{"formula": "theta-Al2O3", "sg": "C2/m", "case": "Ga on Al's site next to a vacancy of O, charge -1, spin 1/2, on the Al site with 4 O at a mean 1.77 Å and the O site with 3 Al at a mean 1.79 Å, about C1 symmetry, nucleus: O with 2 Al at 1.80 to 1.84 Å and 1 Ga at 1.91 Å, 4.36 Å from the atom with the most spin", "xc": "PBEsol on HSE06 geometries", "isotropic ¹⁷O HFCC [MHz]": -53.9, "A_dip(¹⁷O) (A∥ = A_iso + 2A_dip) [MHz]": -6.34, "CQ(¹⁷O) [MHz]": 2.50, "Voronoi spin population of the atom [electrons]": 0.043}